Within GGA-PBEsol, a neutral O interstitial defect (O_i) in CuMnSb [I-4m2] (cell size N_atoms = 24) is found to have a largest shift of a host atom of 0.440 Å.
Within PBE+D3(BJ), a neutral Al-site vacancy (V_Al) in ordered Ga0.5Al0.5P [I-42d] (cell size N_atoms = 32) (remark: doubtful) is found to have a net spin moment of the cell of 0.056 μB and a largest spin moment on one atom of 0.010 μB.